Computed values

According to r²SCAN, Ba1 In9 Rh2 (P6/mmm, #191) has a formation energy of -0.46 eV/atom. At the r²SCAN level, Ag1 O1 Zr6 (P-1, #2) shows a colour CIELAB (L*) of 79, a colour CIELAB (a*) of 1, a colour CIELAB (b*) of 1 and a colour CIELAB (C*) of 1. At the r2SCAN+rVV10 level, Ce1 Pb2 Rb3 S6 (C2/m, #12) shows a states at the Fermi level per eV per atom of its element (Pb 6s) of 0.61, a states at the Fermi level per eV per atom of its element (Pb 6p) of 0.017, a states at the Fermi level per eV per atom of its element (Ce 5d) of 0.20, a states at the Fermi level per eV per atom of its element (Ce 4f) of 0.81 and a states at the Fermi level per eV per atom of its element (S 3p) of 0.69. At the r²SCAN level, Ca3 In2 Ni7 (R-3m, #166) shows a reflectance (450 nm) of 44 %, a reflectance (550 nm) of 55 %, a reflectance (633 nm) of 59 % and a reflectance (650 nm) of 60 %. According to r²SCAN, Sr2Pt6Ge3 (P-62m) has a reflectance (450 nm) of 49 %, a reflectance (550 nm) of 50 %, a reflectance (633 nm) of 50 % and a reflectance (650 nm) of 50 %. According to r2SCAN+rVV10, Pb9(ClO4)2F16 (R-3) has a calculated least direct gap of 5.29 eV and a calculated band gap with spin-orbit coupling of 4.89 eV. At the r²SCAN level, GaTa2F11 (Ibam) shows a nearest neighbours (Ta–F) of 1.89 Å and a nearest neighbours (Ga–F) of 2.58 Å. At the r²SCAN level, K1 Mn5 Se8 (C2/m, #12) shows a calculated band gap of 0.00 eV.